DFT results

The (100) surface of Mg3WRh4 [I4/mmm] (10.9 Å film) was studied in HSE, where its calculated band gap equals 0.00 eV.
Within HSE, Cs4SeSO6 [P3m1] (remark: doubtful) is found to have a hole mass (harmonic mean over directions) of 3.718 m_e.
Within rVV10, a 2D form of monoclinic Hf4Se5Te3 [Pm, No. 6] (layer number N = 1) is found to have a density of states within about 0.2 eV of the Fermi level of 0.140 states/eV per atom.
Within DFT-LDA, a 2D form of rhombohedral In2S2Se [R-3m, No. 166] (layer number N = 1) (remark: doubtful: it includes the strain energy of another functional's geometry) is found to have a formation energy of -0.59 eV/atom.